Calculated properties

- (001) slab of HfO2 in the monoclinic P21/c phase between shorted Ru(0001) capacitor plates, 8 cation planes thick, clamped to the polar phase's lattice, twofold axis a along the polar phase's long axis, hcp Ru strained to fit the film, abrupt single-domain model: PBEsol with a finer k-mesh on r2SCAN+rVV10 geometries (remark: not checked against measurements; the electrode is strained by up to 6.4%) energy difference ΔE with respect to the equivalent polar-film capacitor -38 meV per formula unit